Calculated properties

- Ti3Mo2Pt [P4/mmm]: PET-OMat-S (machine-learned potential) volume 15.8 Å³/atom
- MgO [P4_2/mnm]: HSE06+BSE refractive index at λ = 589 nm from the Bethe–Salpeter equation 1.818 [experiment: MgO (periclase, Fm-3m): refractive index = 1.74 (visible light)]
- Hf2GaN [P63/mmc]: DFT (LDA) average DOS within approximately ±0.2 eV of the Fermi level 0.303 states/eV per atom
- Ga3Al2N4P [Cm], -2% biaxial strain in the (010) plane: DFT (r2SCAN) cell parameter a 10.64 Å, cell parameter along the b axis 3.323 Å, c 7.885 Å, ρ_calc 4.830 g/cm3, average nearest-neighbor distance ⟨dNN⟩ 1.945 Å, d_min(P–first shell) 2.224 Å
- GeP [R3m]: PET-OMat-S (machine-learned potential) (remark: doubtful: it includes the strain energy of another functional's geometry) ΔHf 0.00 eV atom⁻¹ [experiment: GeP (C2/m): formation enthalpy = -0.109 eV/atom (298.15 K)]
- Ti2W2Ru [I4/mmm]: hybrid DFT (HSE06) volume 15.2 Å³/atom
- InGaTe2 [P3m1]: hybrid DFT (HSE06) calculated VBM–CBM gap 0.95 eV
- Ba2Sr2AsSbBr2 [P2/m]: r2SCAN+D4 (remark: doubtful: it includes the strain energy of another functional's geometry) ΔHf -1.85 eV atom⁻¹
- Ti3IrCuIn3 [P-6]: DFT-PBEsol (remark: without LO-TO splitting) top zone-centre optical mode 264 cm^-1
- PdCu4In [Cmmm]: DFT (r2SCAN) average DOS within approximately ±0.4 eV of the Fermi level 0.331 states/eV per atom
- 2H-ZnSe, -1% (11-20) biaxial strain: GW (G₀W₀@HSE06) calculated direct gap Eg,dir 3.008 eV [experiment: unstrained ZnSe (wurtzite, P63mc): band gap = 2.8 eV (300 K, direct)]
- MgLa2Ag [Fm-3m]: OFR2 average DOS within approximately ±0.2 eV of the Fermi level 1.240 states/eV per atom, mean carrier speed at the Fermi energy 2.914 10⁵ m/s